Simulation summary

HSE06 gives P substituting for S (next to 3 V) in WVS4 (P-6m2) (25% P) a net spin moment of the cell of 0.008 μB and a largest spin moment on one atom of 0.004 μB.
PBE+D3(BJ) predicts that phosphorus replacing tellurium in ordered WSe$_{1.5}$Te$_{0.5}$ (P3m1) (11.1% P doping) (remark: doubtful) has a net spin moment of the cell of 0.229 μB and a largest spin moment on one atom of 0.012 μB.
PBEsol gives cobalt replacing iron in KFeSe$_2$ (C2/c) (substituted fraction x = 1/8) a net spin moment of the cell of 1 μB and a largest spin moment on one atom of 2.617 μB.
PBE+D3(BJ) predicts that a neutral hydrogen interstitial defect in ordered W$_{0.5}$Mo$_{0.5}$Se$_{1.75}$Te$_{0.25}$ (P3m1) (36-atom supercell) (remark: doubtful) has a net spin moment of the cell of 0.187 μB and a largest spin moment on one atom of 0.030 μB.
PBEsol predicts that a neutral indium vacancy (site 2 of 2) in ordered In$_{0.4}$Ga$_{0.2}$Al$_{0.4}$P (Cm) (30-atom supercell) (remark: doubtful) has a net spin moment of the cell of 0.405 μB and a largest spin moment on one atom of 0.085 μB.
LDA gives Bi substituting for Si (site 2 of 2) in alpha-Si3N4 (P31c) (1 in 12) (remark: doubtful) a net spin moment of the cell of 0.487 μB and a largest spin moment on one atom of 0.105 μB.
PBEsol gives a neutral arsenic-on-indium antisite (next to 1 As and 3 P) in ordered In$_{0.4}$Ga$_{0.6}$P$_{0.2}$As$_{0.8}$ (Cm) (30-atom supercell) (remark: doubtful) a net spin moment of the cell of 0.222 μB and a largest spin moment on one atom of 0.032 μB.
r2SCAN predicts that zirconium replacing yttrium in LaYTa$_2$O$_8$ (C2) (substituted fraction x = 1/4) has a net spin moment of the cell of 1 μB and a largest spin moment on one atom of 0.344 μB.
LDA predicts that a neutral chromium vacancy in chromium oxide bromide (Pmmn) (24-atom supercell) has a net spin moment of the cell of 18 μB and a largest spin moment on one atom of 2.827 μB.
LDA predicts that a neutral arsenic vacancy (next to 2 Al, 1 Ga and 1 In) in InGaAlAs$_3$ (Cm) (36-atom supercell) (remark: doubtful) has a net spin moment of the cell of 0.436 μB and a largest spin moment on one atom of 0.022 μB.
LDA predicts that Nb substituting for Ti in HfTiCl8 (P2) (1 in 4) has a net spin moment of the cell of 1 μB and a largest spin moment on one atom of 0.631 μB.
PBE gives nitrogen replacing oxygen in zirconium(IV) silicate (I4$_1$/amd) (substituted fraction x = 1/24) a net spin moment of the cell of 1 μB and a largest spin moment on one atom of 0.520 μB.
r2SCAN predicts that cadmium replacing gallium (4-fold site) in GaAlO$_3$ (Cm) (substituted fraction x = 1/6) has a net spin moment of the cell of 1 μB and a largest spin moment on one atom of 0.218 μB.
PBE+D3(BJ) gives a neutral chlorine vacancy in alpha-anhydrous magnesium chloride (36-atom supercell) a net spin moment of the cell of 1.001 μB and a largest spin moment on one atom of 0.034 μB.
PBEsol gives a neutral Li-on-V antisite in Li2VO2 (C2/m) (30-atom cell) (remark: doubtful: the moment doesn't fit the electron count, so bands are partly filled on this k-mesh) a net spin moment of the cell of 2.516 μB and a largest spin moment on one atom of 2.213 μB.
revTPSS gives B substituting for Zn in CdZnTe2 (P3m1) (under +1.5% of biaxial strain in the (0001) plane, 1 in 9) (remark: doubtful) a net spin moment of the cell of 0.498 μB and a largest spin moment on one atom of 0.087 μB.
PBE gives Co substituting for Si (site 1 of 3) in SiGe (P3m1) (1 in 12) (remark: doubtful: the moment doesn't fit the electron count, so bands are partly filled on this k-mesh) a net spin moment of the cell of 0.778 μB and a largest spin moment on one atom of 0.637 μB.
HSEsol gives tin replacing indium (next to 1 In and 3 Se) in ordered InTe$_{0.5}$Se$_{0.5}$ (P6$_3$mc) (substituted fraction x = 1/16) (remark: doubtful) a net spin moment of the cell of 0.000 μB and a largest spin moment on one atom of 0.000 μB.
PBE gives a neutral oxygen vacancy in double perovskite Ba$_2$LuNbO$_6$ (30-atom supercell) (remark: doubtful) a net spin moment of the cell of 0.447 μB and a largest spin moment on one atom of 0.071 μB.
PBE+D3 gives a neutral Ge vacancy in GeSi3C4 (P3m1) (32-atom cell) (remark: doubtful: the moment doesn't fit the electron count, so bands are partly filled on this k-mesh) a net spin moment of the cell of 0.582 μB and a largest spin moment on one atom of 0.408 μB.
PBE+D3 predicts that tellurium replacing phosphorus in Al$_3$PAs$_2$ (P3m1) (+1.2% (0001) biaxial strain ({111} of the parent cubic lattice), 1 out of 4 replaced) (remark: doubtful) has a net spin moment of the cell of 0.091 μB and a largest spin moment on one atom of 0.012 μB.
r2SCAN predicts that tin replacing gallium (site 1 of 2) in ordered In$_{0.2}$Ga$_{0.4}$Al$_{0.4}$As (R3m) (25% Sn doping) (remark: doubtful) has a net spin moment of the cell of 0.440 μB and a largest spin moment on one atom of 0.069 μB.
r2SCAN predicts that a neutral O vacancy in MgNiO2 (R-3m) (28-atom cell) has a net spin moment of the cell of 12 μB and a largest spin moment on one atom of 1.642 μB.
r²SCAN+D3(BJ) gives chlorine replacing sulfur (site 3 of 4) in ordered In$_{0.25}$Ga$_{0.75}$S (P3m1) (substituted fraction x = 1/16) (remark: doubtful: the moment doesn't fit the electron count, so bands are partly filled on this k-mesh) a net spin moment of the cell of 0.556 μB and a largest spin moment on one atom of 0.073 μB.